Simulation summary

PBEsol ΔSCF on r2SCAN geometries predicts that Mg on Hf's site next to Ti on Hf's site in HfZrO4 (space group Pc) (polar orthorhombic phase, Hf and Zr in alternate (001) planes, charge -2, atom: Ti with 7 O at 1.80 to 2.46 Å, part of the defect) (remark: such values missed their lab check, which had only other elements) has a Ti 2p core-level binding energy shift relative to substitutional Ti on the Hf site in charge state 0 of -0.49 eV.